DFT results

rev-vdW-DF2 predicts that an ordered monolayer of the phosphonic acid C10H6F17O3P (R-PO(OH)2 → RPO3* + H2, R = 1H,1H,2H,2H-perfluorodecyl) on bare Pt(111) (3.75 molecules per nm², 1 per cell) has a number of gauche dihedrals in the tail chains of 0 per cell, a mean molecule–substrate bond count of 3 per molecule and a bond length ⟨r(O_mol–Pt_surf)⟩ of 2.08 Å.